* LaLuCN2O2 (space group P3m1): DFT (r2SCAN) (remark: without LO-TO splitting) highest Γ-point phonon frequency 2143 1/cm